Within r²SCAN+rVV10, the band of the O-H stretch of weakly hydrogen-bonded OH bonded to Si (the lower in wavenumber of 2 such; 2 modes per cell) at the reacting site after the step O-SiMe3* + AlCl3 → O-AlCl2* + SiMe3Cl (earlier: SiMe3(NMe2) binds at O-H and loses NMe2 as HNMe2) on hydroxylated (101) face of α-cristobalite SiO₂ with 4.9 OH nm⁻² present as single silanols (cell area 1.6 nm²) (remark: such values missed their lab check in r2SCAN+rVV10; the product may have lower forms) is found to have a harmonic wavenumber of the lowest mode in the band of 3666 cm⁻¹, a harmonic wave number of the uppermost mode in the band of 3701 cm⁻¹, a vibrational wavenumber (harmonic, probing field normal to the surface) of 3668 cm⁻¹ and a harmonic frequency ω as probed by a surface-parallel IR field of 3686 cm⁻¹. Within r²SCAN+rVV10, the band of the antisymmetric Si-C stretch of CH3 bonded to Si (mixed with the rock of CH3 bonded to Si; 2 modes per cell) at the reacting site after the step SiMe3(NMe2) → SiMe3* + NMe2* on clean α-Al₂O₃(0001) surface (cell area 1.4 nm²) (remark: such values missed their lab check in r2SCAN+rVV10; other bonds also changed, which the equation doesn't show; the product may have lower forms) is found to have a harmonic wavenumber of the lowest mode in the band of 678 cm⁻¹ and a harmonic wave number of the uppermost mode in the band of 702 cm⁻¹.